DFT results

Task: estimate the r²SCAN result for La4InC (Cmcm) (remark: elastically unstable).
Answer: stiffness matrix element C44 -26.5 GPa, stiffness matrix element C55 28.2 GPa and stiffness matrix element C66 28.3 GPa

Task: estimate the r²SCAN result for Ca1 La2 Ni3 Pt6 (R-3m).
Answer: stiffness matrix element C11 244 GPa, stiffness matrix element C12 120 GPa, stiffness matrix element C13 103 GPa, stiffness matrix element C33 243 GPa, stiffness matrix element C44 50.3 GPa and stiffness matrix element C14 9.3 GPa